First-principles data

GGA-PBEsol predicts that monoclinic Ru3CoCu6Al2 (space group No. 8) (+4.5% uniaxial strain along [010], other dimensions held) (remark: doubtful) has an energy relative to the unstrained cell of 21.67 meV/atom.
GGA-PBEsol predicts that tetragonal Rb2LiAuH6 (space group No. 139) has a formation energy of -0.19 eV/atom.